Calculated properties

MgAl2GeO6 (space group P-3m1) was studied in rev-vdW-DF2, where its cell volume per atom equals 10.7 A^3/atom.
Sn₂MgSrSe₄ (space group Cmmm, #65) was studied in LAK, where its cell volume per atom equals 27.7 A^3/atom.